When the CdInAlO4 (0 1 0) surface [Cmcm] is calculated with r²SCAN, the surface energy is 1.31 J/m².
When the TaMnPt2 (1 0 3) surface [P4/mmm] is calculated with r²SCAN, the surface energy is 2.14 J/m².
When the (101) surface of BaPbBi4Nb4O18 [Amm2] is calculated with r²SCAN (remark: perhaps lowered by a distortion), the surface energy is 0.82 J/m².
When the Nb5Mo5Si6 (1 1 -3) surface [Cm] is calculated with r²SCAN, the surface energy is 2.53 J/m².
When the Hf2SnN MAX phase (10-11) surface [P6_3/mmc] is calculated with r²SCAN, the surface energy is 1.33 J/m².
When the half-Heusler LiZnSb (1 1 1) surface is calculated with r²SCAN (remark: may be polar), the surface energy is 0.45 J/m².
When the beta-HgCrO4 (0 2 1) surface (spin-restricted) is calculated with r²SCAN, the surface energy is 0.30 J/m².
We ran r²SCAN on the CdIn2SnP4 (1 0 2) surface [I-42m] and found that its surface energy is 0.73 J/m².